Mg3RhZn8 (Cm), neutral Zn vacancy (site 2 of 4), 36-atom cell, from the pure elements by PET-MAD-S 1.6 (machine-learned potential) => formation energy 0.78 eV